Calculated properties

## thermal ALD of CoSi on Co/Si-terminated CoSi(100) from CoCp2, then SiH3N(CH3)2, doses: 10 Pa for 2 s then 100 Pa for 10 s, with 5 s purges
a mean-field microkinetic model on RPBE//rev-vdW-DF2 (worse than guessing on published processes) results
remark: this model missed its lab check; growth from the precursor alone may be false; the model has no sink for the precursor's carbon, so any that stays limits growth; no growth of CoSi, with solid C favoured; that may be false, as this functional puts deposition too far uphill
net growth per cycle (GPC) of Co at 100 °C: 0.00 atoms/nm²
net growth per cycle (GPC) of Si at 100 °C: 0.00 atoms/nm²
net growth per cycle (GPC) of Co at 200 °C: 0.00 atoms/nm²
net growth per cycle (GPC) of Si at 200 °C: 0.00 atoms/nm²
net growth per cycle (GPC) of Co at 300 °C: 0.0078 atoms/nm²
net growth per cycle (GPC) of Si at 300 °C: 0.016 atoms/nm²

## CoCl₂/CH₃CH₂OH thermal ALD process for Co on Co(0001), doses: 10 Pa for 2 s then 100 Pa for 10 s, with 5 s purges
a mean-field microkinetic model on rev-vdW-DF2 (worse than guessing on published processes) results
remark: this model missed its lab check; growth may be false or begin too cold, as the functionals may put it too far downhill; may miss an oxide, with no Hubbard U; by-products leave only because the model's crowding weakens their binding; unlimited, CVD-like growth from an endless supply of gas
net growth per cycle (GPC) of Co at 300 °C: 0.23 atoms/nm²
net growth per cycle (GPC) of Co at 400 °C: 9.1 atoms/nm²

## thermal ALD of CoSi2 on Si-terminated CoSi2(111) from Co(iPr-dad)2, then SiH4, doses: 10 Pa for 2 s then 100 Pa for 10 s, with 5 s purges, iPr-dad: 1,4-diisopropyl-1,4-diazabutadiene
a mean-field microkinetic model on r²SCAN+rVV10//rev-vdW-DF2 (worse than guessing on published processes) results
remark: this model missed its lab check; growth from the precursor alone may be false; the model has no sink for the precursor's carbon, so any that stays limits growth; no growth of CoSi2, with solid Si3N4 favoured; that may be false, as this functional puts deposition too far uphill
net growth per cycle (GPC) of Co at 200 °C: 0.00 atoms/nm²
net growth per cycle (GPC) of Si at 200 °C: 0.00 atoms/nm²